Calculated properties

## AlBiTaNbO8 (space group P2)
LDA results
remark: doubtful: it includes the strain energy of another functional's geometry
energy of mixing from Bi2TaNbO8 and Al2TaNbO8 in the P2 structure: 95.71 meV/atom